DFT results

GaScAl2O6 (space group Pmma), Pmma order with 67% unlike pairs; DFT-r2SCAN; E_form: -3.04 eV/atom
orthorhombic ScB2P3 (space group #63); rev-vdW-DF2; E_form: -0.26 eV/atom
tetragonal ScTaMnCo (space group #99); PET-OMat-S (machine-learned potential); E_form: -0.23 eV/atom
tetragonal CdSn2CuO4 (space group #99); rev-vdW-DF2; E_form: -1.00 eV/atom
orthorhombic Cs2Au2I3Cl3 (space group #42); PET-OMAD-S+D3(BJ) (machine-learned potential); E_form: -1.06 eV/atom
tetragonal Cs2CuInBr6 (space group #139); MACE-MPA-0 (machine-learned potential); E_form: -1.28 eV/atom
W3MoO12 (space group R-3); revPBE (remark: doubtful: it includes the strain energy of another functional's geometry); E_form: -1.93 eV/atom
LuScTa2O8 (space group P2); DFT-r2SCAN; E_form: -3.56 eV/atom
tetragonal Hg3SiO5 (space group #129); MACE-MPA-0 (machine-learned potential); E_form: -1.18 eV/atom
hexagonal TiMoN2 (space group #194); DFT-r2SCAN; E_form: -1.08 eV/atom
monoclinic HfTi2O6 (space group #5); MACE-MPA-0 (machine-learned potential); E_form: -3.27 eV/atom
hexagonal GdZrPt6 (space group #194); PBE+U; E_form: -0.96 eV/atom
trigonal Ti3Se4Te2 (space group #164); rev-vdW-DF2; E_form: -1.02 eV/atom
rhombohedral NbMoAl10 (space group #148); PW91 (remark: doubtful: it includes the strain energy of another functional's geometry); E_form: -0.25 eV/atom
rhombohedral Nb2Co3Ag (space group #166); MS2 (remark: doubtful: it includes the strain energy of another functional's geometry); E_form: 0.06 eV/atom
W2SeTe3 (space group P3m1); rVV10; E_form: -0.07 eV/atom
BaPtSb (space group P-6m2); DFT-PBE; E_form: -0.93 eV/atom
Zr2Pd5Zn5 (space group Cm); DFT-PBE; E_form: -0.41 eV/atom
tetragonal IrCo2 (space group #140); DFT-PBE; E_form: 0.38 eV/atom
triclinic LiAgCO3 (space group #1), ordered, space group P1, 67% unlike pairs; PBEsol+D3 (remark: doubtful: it relaxed to a cell whose proportions differ from the given one's by over 8%); E_form: -1.33 eV/atom
hexagonal WSbBr (space group #187); vdW-DF (remark: doubtful: it includes the strain energy of another functional's geometry); E_form: 0.35 eV/atom
Mg3CdF8 (space group C2/m); LAK (remark: doubtful: it includes the strain energy of another functional's geometry); E_form: -3.60 eV/atom
Cu2SnTe3 (space group Cc); MACE-MPA-0 (machine-learned potential); E_form: -0.17 eV/atom; vs observed: Cu2SnTe3 (phase not stated): formation enthalpy -118.7 kJ/mol (298 K, EMF)
SrPbSn2O6 (space group P4/mmm); SevenNet-0 (machine-learned potential); E_form: -1.81 eV/atom
tetragonal KLaTi2O6 (space group #123); vdW-DF (remark: doubtful: it includes the strain energy of another functional's geometry); E_form: -3.28 eV/atom
trigonal TiAlN2 (space group #156); PET-OMat-S (machine-learned potential); E_form: -1.38 eV/atom
tetragonal Mg2AlTaO6 (space group #123); MACE-MPA-0+D3(BJ) (machine-learned potential); E_form: -2.70 eV/atom
CrOCl, sheet; DFT-PBE (remark: doubtful: it includes the strain energy of another functional's geometry); E_form: -1.59 eV/atom
tetragonal Cs2Pb2Cl3I3 (space group #115); r²SCAN+rVV10; E_form: -1.55 eV/atom
NbCu (space group Pm-3m); DFT-PBEsol; E_form: 0.20 eV/atom
trigonal CoZnO2 (space group #156); DFT (LDA) (remark: doubtful: it includes the strain energy of another functional's geometry); E_form: -1.23 eV/atom
rhombohedral Mo6NiSe8 (space group #148); SevenNet-l3i5 (machine-learned potential); E_form: -0.42 eV/atom